Simulation summary

AlN, S–Hf defect pair (S_N–Hf_Al), charge 0, spin 1, about C3v symmetry, nucleus: Al with 4 N at 1.84 to 1.91 Å, 3.2 Å from the atom with the most spin, mean of 6 alike / DD-PBE0 on HSE06 geometries (remark: the sign means little, as η is near 1) / e²qQ/h of ²⁷Al: -3.49 MHz
alpha-Al2O3 (space group R-3c), Zr–La defect pair (Zr_Al–La_Al), charge -1, spin 1, about C1 symmetry, nucleus: Al with 6 O at 1.73 to 2.03 Å, 3.32 Å from the atom with the most spin / DFT-HSE06 / e²qQ/h of ²⁷Al: -11.2 MHz / electric field gradient asymmetry parameter: 0.20 / atomic spin population (Voronoi partitioning): 0.005 electrons / spin-up minus spin-down s occupation in the atom's PAW sphere: 0.003 electrons / p contribution to the site's PAW-sphere spin magnetisation: 0.002 electrons / d contribution to the site's PAW-sphere spin magnetisation: 0.001 electrons
rutile SnO2 (space group P4_2/mnm), N–Al defect pair (N_O–Al_Sn), charge -1, spin 1/2, about C2v symmetry, nucleus: Al with 5 O at 1.92 to 1.97 Å and 1 N at 2.03 Å, part of the defect, 2.03 Å from the atom with the most spin / r2SCAN on HSE06 geometries / e²qQ/h of ²⁷Al: 3.85 MHz / atomic spin population (Voronoi partitioning): -0.007 electrons
HfZrO4 (space group Pc), F–Al defect pair (F_O–Al_Hf), polar orthorhombic phase, Hf and Zr in alternate (001) planes, charge -1, spin 1/2, on the O site with 2 Hf and 1 Zr at a mean 2.11 Å, about C1 symmetry, nucleus: Al with 5 O at 1.89 to 2.00 Å and 1 F at 1.93 Å, part of the defect, 4.05 Å from the atom with the most spin / r2SCAN on HSE06 geometries / e²qQ/h of ²⁷Al: 4.37 MHz / atomic spin population (Voronoi partitioning): 0.000 electrons
alpha-quartz GeO2 (space group P3121), Al on Ge's site next to N on O's site, charge 0, spin 1, about C1 symmetry, nucleus: Al with 3 O at 1.70 to 1.71 Å and 1 N at 1.97 Å, part of the defect, 1.97 Å from the atom with the most spin / DFT-HSE06 / e²qQ/h of ²⁷Al: 17.5 MHz / electric field gradient asymmetry parameter: 0.26 / atomic spin population (Voronoi partitioning): -0.002 electrons / spin-up minus spin-down s occupation in the atom's PAW sphere: -0.003 electrons / p contribution to the site's PAW-sphere spin magnetisation: -0.006 electrons / d contribution to the site's PAW-sphere spin magnetisation: 0.001 electrons